Computed values

Compound, Space group, System, Functional, Remark, Result
Sc5InTe4, I4/m, at 0.5 GPa, DFT (LDA), -, DOS within ~0.2 eV of E_F 0.527 states/eV per atom
Y2O (yttrium oxide), #164, in the unit cell of Sc2O, DFT (LDA), -, DOS within ~0.2 eV of E_F 0.926 states/eV per atom; average band velocity magnitude at E_F 2.454 10⁵ m/s
Y2Cr2Si3, C2/m, -, AM05, -, DOS within ~0.2 eV of E_F 0.718 states/eV per atom
NaAuF4 (sodium gold fluoride), #123, -, r2SCAN+rVV10, -, DOS within ~0.2 eV of E_F 0.157 states/eV per atom
As1 Ba2 Sb1 Si1, #11, -, DFT-HSE06, doubtful, DOS within ~0.2 eV of E_F 0.120 states/eV per atom
intermetallic MgTaCo2, #225, -, DFT-PBEsol, -, DOS within ~0.2 eV of E_F 0.596 states/eV per atom; average band velocity magnitude at E_F 3.189 10⁵ m/s; electron spin polarization in an energy window around E_F 44.81 %; Voigt–Reuss–Hill shear modulus 84.69 GPa; VRH Young's modulus 219.8 GPa; elastic tensor component C11 268.6 GPa
YPt2Ge2 (yttrium platinum germanide), #129, -, DFT-HSE06, -, DOS within ~0.2 eV of E_F 0.407 states/eV per atom
CaAg2Ge2 (calcium silver germanide), #139, "(001) biaxial strain, ε_∥ = +4.5%, ε_⊥ = 0", TM, -, DOS within ~0.2 eV of E_F 0.315 states/eV per atom; strain energy 37.93 meV atom⁻¹; ⟨σ_∥⟩ (tension positive) 6.033 GPa
intermetallic RhPt3, #221, "(001) biaxial strain, ε_∥ = +2.4%, ε_⊥ = 0", vdW-DF-cx, -, DOS within ~0.2 eV of E_F 1.926 states/eV per atom; average band velocity magnitude at E_F 3.233 10⁵ m/s; strain energy 29.73 meV atom⁻¹; ⟨σ_∥⟩ (tension positive) 12.69 GPa
Rh5Pt4, I4/mmm, -, TM, -, DOS within ~0.2 eV of E_F 1.751 states/eV per atom
ordered Hf0.5Ti1.5P, #107, -, DFT (LDA), -, DOS within ~0.2 eV of E_F 0.569 states/eV per atom
intermetallic Y4PdAu2Zn, #166, "under uniaxial strain of +2% in the [11-20] direction, other dimensions fixed", DFT-r2SCAN, -, DOS within ~0.2 eV of E_F 0.542 states/eV per atom; strain energy 3.614 meV atom⁻¹; σ_uniaxial (tensile > 0) 2.498 GPa
ThCr2Si2-type SmCo2P2, -, under uniaxial strain of -1.6% in the [001] direction, DFT-PBEsol, -, DOS within ~0.2 eV of E_F 2.032 states/eV per atom; electron spin polarization in an energy window around E_F 77.79 %; maximum site-projected spin moment 5.291 μ_B; strain energy 1.167 meV atom⁻¹; σ_uniaxial (tensile > 0) -1.934 GPa
Ta2Au2C (tantalum gold carbide), #166, -, DFT-HSE06, -, DOS within ~0.2 eV of E_F 0.312 states/eV per atom; Voigt–Reuss–Hill shear modulus 61.29 GPa; VRH Young's modulus 166.9 GPa; elastic tensor component C11 269.3 GPa; elastic tensor component C12 162.7 GPa; elastic tensor component C13 161.3 GPa
Cs1 O6 S1 W1, #149, -, WC, -, DOS within ~0.2 eV of E_F 0.231 states/eV per atom
intermetallic Sc4Pt2PdLi, #166, -, DFT-r2SCAN, -, DOS within ~0.2 eV of E_F 0.714 states/eV per atom